PBEsol gives a (0001)-oriented corundum V<sub>2</sub>O<sub>3</sub> surface (space group R-3c) (d<sub>slab</sub> = 9.5 Å) (remark: doubtful) a largest single-site spin moment (m<sub>max</sub>) of 1.210 Bohr magnetons.

rev-vdW-DF2 gives a (110)-oriented C1 N2 Nb2 Ti1 surface (space group I4mm) (d<sub>slab</sub> = 4.4 Å) (remark: doubtful: it includes the strain energy of another functional's geometry) a surface energy of 1.72 J m⁻².

PBE predicts that a neutral Sr-on-Mg antisite in Sr2MgMoO6 (space group I4/m) (40-atom cell) has an average displacement of first-nearest-neighbor atoms away from the defect site of 0.173 angstrom and a largest displacement of a host atom of 0.328 angstrom.

PW91 predicts that a substitutional Sb impurity at the Si site (Sb<sub>Si</sub>) in FeSi-type RuSi (site fraction 1/16) (remark: doubtful: it includes the strain energy of another functional's geometry) has a substitution energy of 2.14 eV.

LDA predicts that a (111)-oriented cubic Sc<sub>3</sub>In surface (d<sub>slab</sub> = 10.3 Å) has a WF of 3.96 eV.

LDA predicts that a sheet of ScFeCl6 (space group R3) (2 layers) has a largest single-site spin moment (m<sub>max</sub>) of 3.920 Bohr magnetons.

PBE gives a (100)-oriented Ni1 Pt1 Si2 surface (space group Pmn2<sub>1</sub>) (d<sub>slab</sub> = 7.0 Å) a WF of 4.84 eV.

optB88-vdW predicts that a neutral W vacancy (site 1 of 3) in MoW3Te8 (space group Pm) (24-atom cell, from the pure elements) (remark: doubtful: it includes the strain energy of another functional's geometry) has an energy of formation of 1.18 eV.